{"compound": "a-InGaZnO (In:Ga:Zn = 1:1:2)", "system": "O atom (bonded to 1 In, 1 Ga and 1 Zn at 1.82 to 2.11 Å), undefected host, quenched structure no. 5", "method": "HSE06 on r2SCAN geometries", "remark": "such values missed their lab check; a learned potential made the glass", "NQCC C_Q for ¹⁷O [MHz]": 4.72}
{"compound": "isolated system of one neutral tin atom and one neutral tungsten atom", "system": "unrestricted formalism, lowest electronic state obtained", "method": "scalar-relativistic r2SCAN", "remark": "spin-contaminated, so the true ground state's may differ", "net number of unpaired electrons at 0.5 Å": 0.00, "net number of unpaired electrons at 1.5 Å": 2, "net number of unpaired electrons at 2.2 Å": 4, "net number of unpaired electrons at 2.4 Å": 4}
{"compound": "HCN(ads) → CH(ads) + N(ads) on TiSi(210) (Si termination, b < c < a setting)", "method": "rev-vdW-DF2", "remark": "this method missed its lab check", "intrinsic activation energy of the surface step, from the adsorbed reactant [eV]": 0.91, "transition-state energy referenced to the vapour-phase reactant [eV]": -0.92}
{"compound": "gaseous CHI⁺", "system": "doublet, cation of: iodomethylene", "method": "ωB97X-D3(BJ)", "C–H distance [Å]": 1.093, "C–I distance [Å]": 1.881, "θ(H–C–I) [degrees]": 136}
{"compound": "otherwise H-covered 4H-SiC(0001)", "system": "reaction CH3* + H* → CH2* + H2(g) (elimination from an adsorbed fragment; the group's H leaves with the other site's H, and its C atom bonds to that site) at two neighbouring top atoms (Si-CH3 and Si-H), 0.98 nm² cell", "method": "r2SCAN+rVV10", "remark": "its k-points omit Γ, so the gap may be too wide", "highest occupied level of the slab relative to the vacuum level before the reaction [eV]": -5.99, "vacuum-aligned lowest empty level of the slab before the surface reaction [eV]": -2.84, "vacuum-referenced highest occupied level of the reacted slab once any volatile product has desorbed [eV]": -5.93}
{"compound": "CH3NCH* → CH2NCH* + H* on the N-terminated ε-TaN(10-11) surface", "method": "harmonic transition-state theory on rev-vdW-DF2", "remark": "this method missed its lab check on barriers", "log10 of the forward rate coefficient in s⁻¹ at 200 °C": 0.9, "log10 of the forward rate coefficient in s⁻¹ at 300 °C": 2.9, "log10 of the forward rate coefficient in s⁻¹ at 400 °C": 4.3, "log10 of the reverse rate constant in s⁻¹ at 300 °C, per site at unit coverages": -1.9}
{"compound": "aqueous [Hf(HO2)(OH)(H2O)5]²⁺ ion", "system": "distorted dodecahedral, singlet, ligand bound by 1 O and 1 OH, protonated at coordinated O; ligand, in any protonation state: peroxide", "method": "ωB97M-V/SMD//B3LYP-D4 with no outer waters", "energy of the highest occupied molecular orbital [eV]": -10.731, "LUMO level (possibly a diffuse orbital) [eV]": 0.422, "implicit-solvent free energy of solvation [kJ mol⁻¹]": -961.8, "dipole moment in the center-of-mass frame [D]": 5.59}
{"compound": "Pd", "space_group": "Fm-3m", "system": "interstitial F at the 1/2⟨110⟩ edge dislocation, Burgers vector 1/2⟨110⟩, line along ⟨112⟩, glide plane (111), one defect per 9.5 Å of line", "method": "DFT-PBEsol", "remark": "the same calculation in r2SCAN missed its lab check", "Eb to the dislocation, positive if attractive [eV]": 1.73}